Computed values

Task: estimate the r2SCAN ΔSCF on HSE06 geometries result for a Ga atom (bonded to 5 O at 1.85 to 2.03 Å; 3.6 Å from the defect's centre; 2.3 Å into the amorphous InGaZnO4 from the interface) at Sn on Ga's site with added H (charge +2; 1.1 Å into the amorphous InGaZnO4 from the interface) in a stack of amorphous Al2O3/amorphous InGaZnO4 heterostructure (remark: atoms' shifts narrowly missed their lab check; one small model of the interface; includes a wider rearrangement of the stack).
Answer: core-level Ga 2p binding-energy shift (relative to the same atom without the defect) 0.57 eV

Q: What does DD-r2SCAN give for a Hf dopant on an Al site next to the N vacancy in wurtzite aluminum nitride (space group P6_3mc) (net spin 1 μB at charge +3 and 0 μB at charge +2) (remark: the pair isn't bound at some charges; such values missed their lab check)?
A: The emission width at 0 K (electron capture at charge +3) is 0.48 eV.

Task: estimate the r2SCAN+rVV10//rev-vdW-DF2 result for BH3* → BH2* + H* on Ru(0001) precovered with 1.3 hfac nm⁻² (1.59 nm² cell, hfac: hexafluoroacetylacetonate) (remark: not checked against measurements).
Answer: reaction energy (each species adsorbed separately) 0.07 eV

Task: estimate the DD-RSH-CAM result for a Zr dopant on a C site in silicon carbodiimide nitride (space group Aea2) (remark: less sure for a partly filled d or f shell; a charge may not be stable; the carriers may be the host's own).
Answer: transition level above valence band (+3/+2) 0.08 eV and transition level below conduction band (+3/+2) 7.38 eV

Task: estimate the ωB97M-V/SMD//B3LYP-D4 result for the aqueous oxidation of the Si-Si bond of SiH3-SiH3 (a cluster model of silicon) by H2O2 (4 further explicit waters, etchant at 1 mol/L, multistep oxidation) (remark: this method missed its lab check).
Answer: Gibbs energy barrier at 25 °C (largest rise from the reactants or any minimum reached first) 126.9 kJ/mol, log10 of the Eyring rate per bond in s⁻¹ (25 °C, 1 mol/L of etchant) -9.4 and log10 of the second-order Eyring rate constant per bond in L mol⁻¹ s⁻¹ (25 °C, dilute limit) -9.4

Q: What does HSE06-D3(BJ)//r2SCAN+rVV10 give for the reaction O-InEt2* + H2O → O-InEt(OH)* + C2H6 (co-reactant's ligand exchange; following O-H* + InEt3 → O-InEt2* + C2H6; the grafted In is bonded to one O and one OH of the surface) on hydroxylated rutile SnO2(110) with 4.7 terminal OH and 4.7 bridging OH per nm² (1.29 nm² cell) (remark: r2SCAN+rVV10 missed its lab check on barriers; a higher saddle may lie on the way; sensitive to the slab's thickness)?
A: The activation barrier (from the adsorbed state) is 1.07 eV, the transition-state energy (relative to the separated reactants) is 0.31 eV and the reverse barrier (from an intermediate) is 1.83 eV.

Q: What does DFT (r2SCAN) give for an N vacancy near the interface of Si3N4 on GaN(1-100) (2.5 Å into the amorphous Si3N4 from interface 2, at a site bonded to 3 Si) (remark: one site in one model; one charge is only metastable; the glass itself may hold the carrier; not converged with the cell's size; the same calculation in HSE06 missed its lab check)?
A: The transition level above valence band of GaN (+3/+2) is 0.97 eV and the transition level above valence band of GaN (+3/+1) is 0.60 eV.

Q: What does DFT (PBEsol) give for bulk diffusion of Zr in Ir (remark: the same calculation in r2SCAN missed its lab check)?
A: The activation energy including any defect formation is 4.46 eV.

Q: What does optB88-vdW on rev-vdW-DF2 geometries give for an ordered monolayer of the amine C6H7N (R-NH2 → RNH2*, R = phenyl) on adsorbate-free Cu(100) surface (3.94 molecules per nm², 2 per cell) (remark: not checked against measurements; noisy by about 0.05 eV)?
A: The work function of the uncoated surface is 4.83 eV.

Task: estimate the DD-PBE0 on HSE06 geometries result for Si on N's site next to Si on N's site in β-Si3N4 (space group P63/m) (charge +1, spin 1/2, on the N site with 3 Si at a mean 1.73 Å and the N site with 3 Si at a mean 1.73 Å, about C3 symmetry, nucleus: Si with 4 Si at 2.20 to 2.43 Å, part of the defect, 2.43 Å from the atom with the most spin) (remark: this charge is never the stable one).
Answer: net spin on the atom (in its Voronoi cell) 0.318 electrons

Task: estimate the DFT (r2SCAN) result for F on O's site in amorphous Ga-Zn oxide (Ga:Zn = 1:5) (at an O site originally bonded to Zn at 1.93 Å, Zn at 1.95 Å, Zn at 1.95 Å, Zn at 2.02 Å) (remark: a learned potential made the glass; not checked against measurements; one site in one model).
Answer: reaction energy of filling the O vacancy (negative if favourable) (from ½F2, charge +2 when empty and +1 when filled, Fermi level at the conduction band minimum) -5.37 eV

Task: estimate the ωB97M-V/SMD//B3LYP-D4 result for cleavage of the indium-nitrogen (In-N) bond of the InN model cluster In(OH)2(H2O)-NHIn(OH)2(H2O) by H2O2 in water, the O-O bond of H2O2 remaining whole (3 further explicit waters, etchant at 1 mol/L, a path on which the metal first binds the new group) (remark: this method missed its lab check; includes the metal's uptake of water; the metal may hold too few waters; forms with a further bridge, which can be much lower, were left out).
Answer: electronic energy of the first transition state relative to the separated reactants (In-O forms and H transfer) -77.2 kJ/mol, electronic energy of the second transition state relative to the separated reactants (In-N breaks) -50.5 kJ/mol and electronic energy of the product complex relative to the separated reactants -113.6 kJ/mol

Q: What does r2SCAN+rVV10//rev-vdW-DF2 give for Al(CH3) adsorbed on the (10-11) facet of Ni2Al3 with Al as the terminating layer (remark: the same calculation in rev-vdW-DF2 missed its lab check)?
A: The formation energy (against Al(s), CH4(g) and H2(g)) is -0.01 eV.

Q: What does optB88-vdW//rev-vdW-DF2 give for SiH3Cl(a) → SiH3(a) + Cl(a) on Si-terminated t-MoSi2(112) predosed to a coverage of 6.5 Br atoms/nm² (1.24 nm² cell) (remark: the same calculation in rev-vdW-DF2 missed its lab check on clean surfaces' barriers; the surface itself rearranges; the layer has a lower arrangement that the search missed; the barrier may be too high, as the path starts above the reactants' lowest state; the layer rearranges into a higher form than its reference, and a lower one may exist)?
A: The activation barrier from the adsorbed reactant is 2.12 eV.

Task: estimate the DFT (r2SCAN) result for a vacancy of C next to a vacancy of C in C (space group Fd-3m) (net spin 0 μB at charge +2 and 1 μB at charge +1) (remark: one charge would lose its carrier to a band; such barriers missed their lab check, and real ones can be far lower).
Answer: classical capture barrier from the configuration-coordinate curves (hole capture at charge +1) 0.17 eV and Marcus capture barrier (hole capture at charge +1) 0.17 eV

Task: estimate the optB88-vdW//rev-vdW-DF2 result for the reaction 3/7 Mo5Si3(s) + SiH3CH3(g) → 8/7 MoSi2(s) + MoC(s) + 3 H2(g) (remark: not checked against measurements).
Answer: electronic reaction energy 0.10 eV, reaction free energy with each gas at 1 bar (200 °C) -1.09 eV, reaction free energy with each gas at 1 bar (300 °C) -1.27 eV and reaction free energy with each gas at 1 bar (400 °C) -1.45 eV

Task: estimate the HSE06 ΔSCF result for an O atom (bonded to 2 Si at 1.61 to 1.66 Å with an angle of 122°; 4.2 Å from the defect's centre; 1.6 Å into the amorphous SiO2 from the interface) at an O vacancy (charge +2; 0.4 Å into the orthorhombic Hf0.5Zr0.5O2 from the interface) in a stack of (100)-oriented orthorhombic Hf0.5Zr0.5O2 on amorphous SiO2 (remark: atoms' shifts narrowly missed their lab check; one small model of the interface; the alloy is an ordered stand-in; includes this model's interface dipole).
Answer: core-level O 1s binding-energy shift (relative to the mean line inside the orthorhombic Hf0.5Zr0.5O2 without the defect) 2.35 eV

Task: estimate the DFT (r2SCAN) result for a Zn atom (bonded to 4 O; 2.98 Å from the defect) at an O vacancy holding one H (charge -1; as H on metal; the missing O was bonded to 1 In, 1 Ga and 1 Zn; nearest metals Ga at 1.8 Å, Zn at 2.5 Å, In at 2.6 Å, Zn at 3.0 Å and In at 3.5 Å) in amorphous In-Ga-Zn oxide (In:Ga:Zn = 4:2:3) (remark: such values missed their lab check; a learned potential made the glass; it may ionize in a larger cell; metals trap two of the electrons, and in HSE06 such forms are almost never as stable as charge +1).
Answer: quadrupole coupling C_Q of ⁶⁷Zn 53.8 MHz and field-gradient asymmetry η 0.26

Q: What does DFT (r2SCAN) give for a Be dopant on a B site next to the N vacancy in boron nitride (space group F-43m) (in its lowest form at each charge) (remark: not checked against measurements)?
A: The transition level above valence band (+2/+1) is 0.41 eV, the pressure coefficient of the transition level's height above the valence band (+2/+1) is -17 meV/GPa and the pressure coefficient of the transition level's depth below the conduction band (+2/+1) is 20 meV/GPa.

Q: What does r2SCAN+rVV10 give for the reaction Si-N + HCl → Si-Cl + H-N of one molecule with one Si-N bond in Hf2Si2O5N2 in the amorphous state (at one 1.75 Å bond picked for a low transition state, with the attacked Si bonded to 2 O and 2 N, and the leaving N to 3 Si at angles of 110° and 120° to the bond) (remark: this method missed its lab check on reaction energies; a learned potential made the glass; other bonds change too; the search is unsure in glasses with a metal; the attacked bond doesn't fully break)?
A: The reaction energy (from the free gas and the empty glass, negative if favourable) is 0.44 eV.

Q: What does rev-vdW-DF2 give for bilayer MoSSe with the Se–Se interface (S–Mo–Se/Se–Mo–S) and AbA BcB stacking (under a vertical pressure of 1 GPa, sites lettered from the bottom, anions in capitals) (remark: not checked against measurements; sensitive to the choice of valence shells)?
A: The interlayer spacing between the facing atomic planes is 3.093 Å.

Task: estimate the DFT-LDA result for rutile-phase TiO2 containing 1 In in place of Ti and 1 Cl in place of O per 16 formula units (lowest arrangement found, stress-free, space group Cm, the ideal rutile cell's axes a ≤ b) (remark: the same calculation in PBEsol on the r2SCAN+rVV10 structure missed its lab check; the rutile cell can't hold a distortion that may lower it).
Answer: optical permittivity along a 6.85, optical permittivity along b 6.79 and optical permittivity along c 8.19

Task: estimate the PBE0-D3(BJ)/SMD//B3LYP-D4 result for the oxidative attack of peracetic acid on the Si–Ge bond of Si(GeH3)(SiH3)(OH)–GeH3 (a cluster mimicking SiGe) in aqueous medium (3 further explicit waters, etchant at 1 mol/L, multistep oxidation) (remark: this method missed its lab check; ωB97M-V's barriers for Ge and SiGe are far above those from measured etch rates).
Answer: Gibbs energy barrier at 25 °C (largest rise from the reactants or any minimum reached first) 78.0 kJ/mol and log10 of the Eyring rate per bond in s⁻¹ (25 °C, 1 mol/L of etchant) -0.9

Q: What does LAK on r2SCAN geometries give for an O atom (bonded to 2 In and 1 Zn; 3.46 Å from the defect) at an O vacancy holding two H (charge +2; as one H on metal and a hydroxyl; the missing O was bonded to 1 Ga and 3 Zn; nearest metals Zn at 1.9 Å, Zn at 2.0 Å, Zn at 2.3 Å, Ga at 3.1 Å and Zn at 3.4 Å) in a-In–Ga–Zn–O with cation ratio In:Ga:Zn = 2:1:3 (remark: such values missed their lab check; a learned potential made the glass)?
A: The quadrupole coupling C_Q of ¹⁷O is -3.73 MHz.

Task: estimate the rev-vdW-DF2 result for solid Re(C7H15O2)O3 (C7H15O2 has SMILES COC(C)(C)C(C)(C)[O-]) (molecular crystal, space group Pbca, 8 formula units per primitive cell).
Answer: density 2.390 g/cm³, shortest lattice constant 8.231 Å, middle lattice constant 10.843 Å and longest lattice constant 22.755 Å

Q: What does DD-r2SCAN give for a C dopant on an O site next to a S dopant on an O site in β-gallium oxide (in its lowest form at each charge) (remark: not checked against measurements)?
A: The relaxation volume (charge 0) is 15.6 Å³, the slope of the formation energy with tensile biaxial strain in the (001) plane (charge 0) is -409 meV/% and the slope of the formation energy with tensile strain under uniaxial stress along [100] (charge 0) is -113 meV/%.

Q: What does hybrid DFT (HSE06) give for a Sc dopant on a Zr site in monoclinic zirconia (space group P2_1/c) (charge 0, spin 1/2, about C1 symmetry, nucleus: O with 2 Zr at 2.02 to 2.13 Å and 1 Sc at 2.06 Å, 2.79 Å from the atom with the most spin) (remark: a lower, rearranged state exists)?
A: The isotropic ¹⁷O hyperfine coupling a is -4.79 MHz, the axial ¹⁷O hyperfine coupling b (A∥ = a + 2b) is -4.70 MHz, the quadrupole coupling eQVzz/h of ¹⁷O is 0.58 MHz, the field-gradient asymmetry η is 0.41, the net spin on the atom (in its Voronoi cell) is 0.026 electrons and the net s spin on the atom (in its PAW sphere) is 0.001 electrons.

Task: estimate the r2SCAN molecular dynamics result for one impact of a neutral 25 eV Ne atom on MoS2 monolayer (incident along the normal, aimed at a point 0.1 Å from the highest Mo atom, on a line that passes 1.77 Å from S at the top and 1.80 Å from S at the top, slab at 0 K, depths below the host's highest atom, negative above it) (remark: one trajectory, not a mean).
Answer: kinetic energy of the projectile (at 0.8 fs) 25.01 eV, kinetic energy of the projectile (at 5 fs) 24.76 eV, kinetic energy of the projectile (at 9.3 fs) 23.29 eV, kinetic energy of the projectile (at 13.8 fs) 18.57 eV, kinetic energy of the projectile (at 19.2 fs) 9.96 eV and kinetic energy of the projectile (at 24.5 fs) 0.08 eV

Q: What does RPBE//r2SCAN+rVV10 give for the reaction GeH2(g) + H* → GeH3* (insertion in a surface bond) at a surface Sn atom next to Ge on (2×1) phase of H-covered Ge(001) (2.56 nm² cell) (remark: not checked against measurements)?
A: The adsorption energy before reaction (negative if bound) is -0.44 eV and the reaction energy (from the separated reactants to the product) is -1.96 eV.

Q: What does HSE06 on r2SCAN geometries give for a Ga atom (bonded to 4 O; 3.33 Å from the defect) at an O vacancy (charge 0; the missing O was bonded to 1 In and 2 Ga; nearest metals Ga at 1.5 Å, Ga at 1.7 Å, In at 2.7 Å, Ga at 3.3 Å and Zn at 3.6 Å) in amorphous In-Ga-Zn oxide (In:Ga:Zn = 3:2:1) (remark: such values missed their lab check; a learned potential made the glass)?
A: The quadrupole coupling C_Q of ⁷¹Ga is -9.9 MHz.

Q: What does r2SCAN+rVV10 on rev-vdW-DF2 geometries give for an ordered monolayer of the thiol C11H24S (R-SH → RS* + H*, R = undecyl, H* on a surface anion) on bare wurtzite ZnO(10-10) (4.47 molecules per nm², 3 per cell) (remark: this kind of calculation missed its lab check; such changes were mostly too negative)?
A: The change in work function on coating (the step in the vacuum level, with no band bending) is -0.76 eV.

Task: estimate the r2SCAN with a full core hole result for an O atom (neighbours Ga at 1.80 Å (which has 4 O), Zn at 1.95 Å (4 O), In at 2.13 Å (5 O)) in low-density amorphous InGaZnO4 (4.75 g/cm³) (defect-free, quenched sample 7, 1 eV broadening, energy scale calibrated to ZnO's measured peak) (remark: not checked against measurements; a learned potential made the glass).
Answer: peak cross-section of the O K-edge absorption (1st of 2 peaks) 1.01 Mb and peak cross-section of the O K-edge absorption (2nd of 2 peaks) 0.48 Mb